Crystal & System & Functional & Remark & ¹⁷O C_Q [MHz] \\
\hline
InGaZnO$_{4}$ in a low-density amorphous state at 5.24 g/cm³ & O atom (bonded to 2 In, 1 Ga and 1 Zn; 3.39 Å from the defect) at interstitial H (charge +1; as a hydroxyl; nearest metals Zn at 2.4 Å, In at 2.6 Å, In at 2.9 Å, In at 3.1 Å and Ga at 3.2 Å) & LAK on r2SCAN geometries & such values missed their lab check; a learned potential made the glass & -3.35 \\